Computed values

r2SCAN+rVV10 run on hydrogenated amorphous silicon carbon nitride (SiCN:H) with 21 at.% H (model composition Si46N32C26H28), reaction Si-H + HF → Si-F + H2 of one molecule with one Si-H bond, for a single site chosen for its low-energy transition state, bond length 1.47 Å, the Si under attack bound to 1 H, 2 N and 1 C and the departing H to 1 Si (remark: not checked against measurements; the glass is a bond-switching model; this glass's gap and easiest reactions may be those of defects) finished: insertion energy of the intact molecule from the gas phase to a site beside the bond in the empty glass = -0.20 eV
PW6B95-D3(BJ)//ωB97X-D3(BJ) run on oxidative addition NiCl2(g) + Si2H6(g) → Ni(SiH3)2Cl2(g) (remark: the same calculation in ωB97M-V missed its lab check on transition metals' reaction enthalpies) finished: enthalpy change from reactants to products at 298 K = -20.3 kJ mol⁻¹